DFT results

r2SCAN+rVV10 gives one Ir atom adsorbed on (2×1)-O/W(110) with 1/2 ML O at 3-fold hollow sites a d_min(adatom–W) at the saddle point of the lowest-energy hopping path of 2.38 angstrom, a transition-state height above the clean surface's topmost atom, for the lowest-barrier hop of 0.76 angstrom, a Bader charge in the transition state (TS) of the easiest hop of -0.65 e and a size of the adatom's Hirshfeld spin moment at the activated state of the easiest hop of 0.00 Bohr magnetons.